[DFT (r2SCAN)] an O vacancy with added 2 H near the interface of SiO2 on Si(001) (model 3), 1.8 Å into the amorphous SiO2 from interface 1 (remark: one site in one model; its depth differs with its charge; not checked against measurements): binding energy (positive if bound) relative to 2 separate atoms of interstitial H 5.4 Å into the amorphous SiO2 (Fermi level at the VBM of Si) = 2.46 eV, binding energy (positive if bound) relative to 2 separate atoms of interstitial H 5.4 Å into the amorphous SiO2 (Fermi level at mid-gap of Si) = 3.22 eV, binding energy (positive if bound) relative to 2 separate atoms of interstitial H 5.4 Å into the amorphous SiO2 (Fermi level at the CBM of Si) = 3.98 eV